PBE+D3(BJ) run on monoclinic Mg2Br3Cl in Cm finished: avg. distance from Br to its 3 NNs = 2.661 Å, avg. distance from Cl to its 3 NNs = 2.532 Å
PBE+D3(BJ) run on triclinic MgZnBr3Cl in P-1 finished: avg. distance from Br to its 3 NNs = 2.635 Å
DFT (r2SCAN) run on monoclinic Ca4I5Br3 in Cm finished: avg. distance from Br to its 3 NNs = 2.939 Å, avg. distance from I to its 3 NNs = 3.130 Å
DFT (PBEsol) run on monoclinic Ca2BrCl3 in Pm finished: avg. distance from Br to its 3 NNs = 2.865 Å, avg. distance from Cl to its 3 NNs = 2.727 Å